cubic V2CrFe in #225 (constrained to the V2MoFe lattice) was studied in OFR2, where its density of states within about 0.2 eV of the Fermi level equals 0.441 states/eV per atom and its largest spin moment on one atom equals 0.032 μB. tetragonal CaFe2Si2 in #139 (ε = -3% along [001], all other strain components zero) was studied in DFT-r2SCAN, where its calculated band gap equals 0.00 eV. Within DFT-r2SCAN, hexagonal Hf2CBi in #194 is found to have an elastic constant C33 of 237.8 GPa, an elastic constant C44 of 81.43 GPa, a Poisson's ratio (Hill average) of 0.316, a longitudinal speed of sound in a polycrystal of 4.018 km/s, a transverse speed of sound in a polycrystal of 2.086 km/s and an elastic Debye temperature of 264.5 K. Within mBJ, orthorhombic Pb3MgS4 in #65 is found to have a hole mass (harmonic mean over directions) of 0.163 m_e and a median energy of the optical transitions of 4.195 eV. Within DFT (LDA), monoclinic C7H6Cl4N2O2 in #9 (under an applied pressure of 8 GPa) is found to have a mean electron mass of 1.30 electron masses. Within DFT (LDA), rhombohedral Hf2MnCo3 in #166 (ε_biax = -1.5% in the (0001) plane) (remark: doubtful) is found to have a magnetocrystalline anisotropy (positive for an easy axis) of -0.155 meV/atom, a magnetocrystalline anisotropy per volume (positive for an easy axis) of -1.977 MJ/m³, an orbital moment of the most magnetic element of -0.006 μB, an energy relative to the unstrained cell of 6.525 meV/atom and a mean in-plane stress, positive in tension of -5.601 GPa. Within PET-MAD-S 1.6 (machine-learned potential), rhombohedral TiMoCN in #160 is found to have an energy of formation of -0.89 eV per atom. geikielite (MgTiO3) (-4.5% [0001] uniaxial strain) was studied in DFT-HSE06, where its lattice constant a equals 5.086 Å, its lattice constant c equals 13.24 Å, its density equals 4.035 g/cm³, its mean distance to the nearest neighbour equals 1.896 Å, its shortest distance from Ti to its first shell of neighbours equals 1.863 Å and its longest distance from Ti to its first shell of neighbours equals 2.067 Å. Experiment gives unstrained MgTiO3 (R-3) a density of 3.91 g/cm³ (single crystal, synthetic crystals, specific gravity). Experiment gives unstrained MgTiO3 (geikielite, ilmenite type, R-3) a = 5.054, c = 13.898 Å (299 K, X-ray diffraction). Within OFR2, orthorhombic TaPt6Ga in #38 is found to have a density of states within about 0.4 eV of the Fermi level of 0.316 states/eV per atom. tetragonal VPd5Si in #123 was studied in DFT-r2SCAN, where its net moment equals 0.23 μB per atom. monoclinic Cd8SeS3Te4 in #6 was studied in DFT-HSE06, where its shortest distance from S to its first shell of neighbours equals 2.542 Å and its longest distance from S to its first shell of neighbours equals 2.645 Å. tetragonal Mg3Cd2ZnTe6 in #115 was studied in DFT (LDA), where its hole mass (harmonic mean over directions) equals 0.277 m_e.